DFT results

r2SCAN+rVV10 on rev-vdW-DF2 geometries run on adsorbate-free W(110) surface, ordered monolayer of the phosphonic acid C12H27O3P (R-PO(OH)2 → RPO3H* + ½ H2, R = dodecyl), Γ = 4.04 molecules nm⁻², 2/cell (remark: not checked against measurements) finished: per-molecule reaction energy ΔE_r (from the uncoated surface and gaseous reactant, ΔE_r < 0 favorable) = -3.86 eV, surface work function prior to functionalisation = 5.02 eV
ωB97M-V//PBE0-D3(BJ) run on gas-phase reaction TiCp(NMe2)3 + H2 → TiCpH(NMe2)2 + HNMe2 (remark: not checked against measurements) finished: Δ‡H (one step, 298 K, from separated reactants) = 124.6 kJ/mol, apparent Gibbs free energy barrier of the single step at 298 K and 1 bar, relative to infinitely separated reactants = 166 kJ/mol, apparent Gibbs free energy barrier of the single step at 500 K and 1 bar, relative to infinitely separated reactants = 194 kJ/mol, apparent Gibbs free energy barrier of the single step at 700 K and 1 bar, relative to infinitely separated reactants = 222 kJ/mol
RPBE ΔSCF on r2SCAN+rVV10 geometries run on Mo(110)-(2×1)-O (θ = 1/2, 3-fold hollow sites), C atom (in C6H15O3Si; bonded to 2 H, O and C; one of 3 alike) of reacted Si(OEt)4 (split into C6H15O3Si (on Mo and O) and C2H5O (on Mo)), adsorbate coverage of 0.89 per nm² (remark: its lab check passed, but had no case like this; other products may be lower; the hole is probably overscreened in this small cell) finished: C 1s core-level binding energy (CLBE, Fermi-level reference, aligned to one measured peak) = 286.74 eV
rev-vdW-DF2 run on Al(CH3)ClF adsorbed on Al/Rh-terminated RhAl(110) (remark: some starts fell apart, so it may be short-lived) finished: minimum adsorbate–surface Al–Rh distance = 2.48 Å, shortest Al_ads–Al_surf distance = 2.85 Å, minimum adsorbate–surface Cl–Rh distance = 2.56 Å, minimum adsorbate–surface F–Al distance = 1.89 Å, aluminum–carbon bond length in the adsorbate = 1.95 Å, carbon–hydrogen bond length in the adsorbate = 1.10 Å
rev-vdW-DF2//r2SCAN+rVV10 run on amorphous SiO2 with 4.1 OH per nm², reaction O-H* + SiH3(NiPr2) → O-SiH3* + HNiPr2 (SiH3(NiPr2) = (diisopropylamino)silane), 1.45 nm² cell (remark: r2SCAN+rVV10 missed its lab check on barriers; one patch of a glass that a learned potential made; the reference surface relaxed to a lower form; the slab has a lower form) finished: reaction barrier from the adsorbed state = 0.26 eV, transition-state level, with the zero of energy at the separated reactants = -0.79 eV
r2SCAN molecular dynamics run on cubic silicon in Fd-3m, #227, Si primary knock-on atom (PKA), T = 0 K, 144 atoms, CN = 4 (Si), initial velocity along [1 -0.62 0.12], 43° off the PKA→bonded neighbor vector, impact parameter b = 1.0 Å to Si 3.7 Å ahead finished: greatest distance of the primary recoil atom from its original site for an initial kinetic energy of 6.91 eV = 1.89 Å, greatest distance of the primary recoil atom from its original site for an initial kinetic energy of 8.29 eV = 2.25 Å, greatest distance of the primary recoil atom from its original site for an initial kinetic energy of 9.95 eV = 2.63 Å, greatest distance of the primary recoil atom from its original site for an initial kinetic energy of 11.9 eV = 2.95 Å, greatest distance of the primary recoil atom from its original site for an initial kinetic energy of 14.3 eV = 3.29 Å, greatest distance of the primary recoil atom from its original site for an initial kinetic energy of 15.7 eV = 3.55 Å
r2SCAN run on hexagonal beryllium in P63/mmc, #194, coherent (10-12) twin boundary (remark: not checked against measurements) finished: planar fault energy = 718 mJ/m²
HSE06 run on monoclinic (P21/c) HfO2 with Al on 12.5% and Ti on 6.25% of cation sites and compensating vacancies on 3.12% of O sites, stress-free, Hf26Al4Ti2O62 SQS supercell, one configuration (remark: not checked against measurements) finished: theoretical energy gap (counting any defect levels) = 4.69 eV
HSE06 (relaxed in HSE06) run on substitutional F on the O site in amorphous In-Zn-O (In:Zn = 1:2), site average, E_F at the conduction-band edge, referenced to ½F2 and ½O2 (remark: a learned potential made the glass; not checked against measurements; some sites trap no further electrons) finished: formation energy in charge state +1 = -1.23 eV
RPBE run on tetragonal YCu2Si2 in I4/mmm, #139 (remark: not checked against measurements) finished: spin-summed Fermi surface area = 18.5 Å⁻², average carrier speed at the Fermi level = 7.81 ×10⁵ m/s, density of states at the Fermi level = 0.254 states/(eV atom)
CCSD(T)//ωB97X-D3(BJ) run on reaction RuF3Cl(g) + e⁻ → RuF2Cl⁻(g) + F(g) (remark: not checked against measurements; a large triples correction; a ground state's spin is unsure) finished: thermodynamic threshold energy at 0 K = -0.09 eV
LC-ωPBE-D3(BJ)/SMD//B3LYP-D4 run on reaction in which H2SO5 oxidizes the Si-Si bond of the silicon model cluster SiH2(SiH3)-SiH3 in water, 3 more explicit waters, c(etchant) = 1 mol/L, etchant preassembled, oxidation in one step (remark: this method missed its lab check) finished: Gibbs free energy of the reactant complex relative to the separated reactants at 25 °C = 31.1 kJ/mol, Gibbs energy of the transition state relative to the separated reactants (2 Si-O bonds form, Si-Si breaks, O-O breaks and 2 H transfers, 25 °C) = 154.3 kJ/mol, G_rel of the product complex (25 °C, reference: infinitely separated reactants) = -467.6 kJ/mol
r2SCAN + Landauer transport run on twin boundary on the (312) plane of MnP-type NiSi (remark: this method missed its lab check on pure metals' clean boundaries; a lower structure may exist) finished: areal resistance = 2.43 fΩ m², ⟨R⟩, average electron reflection probability = 60.6 %, Landauer–Büttiker conductance per unit area = 0.2497 ×10¹⁵ S/m²
r2SCAN+rVV10 run on Hf0.5Zr0.5O2 (polar orthorhombic, No. 29) doped with Y and W on 12.5% and 6.25% of the cation sites respectively, stress-free, Hf13Zr13Y4W2O64 SQS supercell, one configuration finished: CN_eff(Y) = 6.7, mean bond length around Y = 2.264 Å, CN_eff(Hf) = 6.6, mean bond length around Hf = 2.130 Å, CN_eff(Zr) = 6.6, mean bond length around Zr = 2.141 Å
HSE06 on r2SCAN geometries run on amorphous In-Ga-Zn oxide (In:Ga:Zn = 3:1:2), Ga atom (bonded to 4 O and 1 H; to 5 O without the defect; 1.91 Å from the defect) at an O vacancy holding one H (charge -1; as H on metal; the missing O was bonded to 2 In, 1 Ga and 1 Zn; nearest metals Zn at 1.9 Å, Ga at 2.0 Å, In at 2.1 Å, In at 2.4 Å and Ga at 3.4 Å) (remark: such values missed their lab check; a learned potential made the glass; it may ionize in a larger cell; metals trap two of the electrons, and in HSE06 such forms are almost never as stable as charge +1) finished: quadrupole interaction constant C_Q of the ⁷¹Ga nucleus = 10.1 MHz
PBE0-D3(BJ)//ωB97X-D3(BJ) run on the gas-phase dissociative electron attachment e⁻ + C5Me5H → C10H15⁻ (SMILES [CH2]C1=C(C)C(C)C(C)=C1C) + H, parent molecule: pentamethylcyclopentadiene (remark: not checked against measurements) finished: thermodynamic threshold energy at 0 K = 3.06 eV